[BLYP] MnFePtNi5 (Pmm2, no. 25): density of states N(E) averaged over approximately EF ± 0.2 eV = 0.803 states/eV per atom, spin polarization near EF = -26.12 %, max. atomic spin moment ms = 3.319 μ_B
[SevenNet-l3i5 (machine-learned potential)] Mg2HgZn2Te5 (Cm, no. 8), R3m-ordered, unlike-pair fraction 0%: average volume per atom = 33 Å³ per atom
[r2SCAN] LaPd2As2 (P4/mmm, no. 123): formation energy = -1.0 eV per atom
[MACE-MPA-0 (machine-learned potential)] Al2TaNbO8 (C2/m, no. 12): softest optical mode frequency at q = 0 (negative if unstable) = -63.84 cm-1